First-principles data

formula, symmetry, case, theory, result
CaAg₂In₂, Fmmm, "Na replacing Ca, 1 of 6 replaced", DFT (PBEsol), unit-cell parameter a 6.070 Å; unit cell dimension b 6.106 Å; c 25.10 Å; average distance from the dopant site to its 16 nearest neighbors 3.580 Å; per-atom volume change ΔV/V0 0.093 %
cation-ordered rock-salt Li₃NbO₄, -, "Sr replacing Nb, 1 of 4 replaced", r2SCAN meta-GGA, unit-cell parameter a 8.600 Å; average distance from the dopant site to its 3 nearest neighbors 2.366 Å; per-atom volume change ΔV/V0 7.276 %